Calculated properties

Ge, (111) facet, slab thickness 16.4 Å, H-passivated / PBE (remark: doubtful: it includes the strain energy of another functional's geometry) / surface energy relative to the bulk and H2 molecules: 0.281 J/m²
4H-CSi, (10$\bar{1}$0) facet, slab thickness 10.7 Å, H-passivated / RPBE+D3 (remark: doubtful: it includes the strain energy of another functional's geometry) / surface energy relative to the bulk and H2 molecules: 0.210 J/m²